Calculated properties

substitutional Zn on the Al sublattice at the (211) twin boundary in θ-CuAl2, Al substitutional site, 1.3 Å off the boundary plane, 1 solute/0.74 nm² by r²SCAN (remark: not checked against measurements) → segregation energy from a substitutional site in bulk CuAl2 (negative if bound) -0.21 eV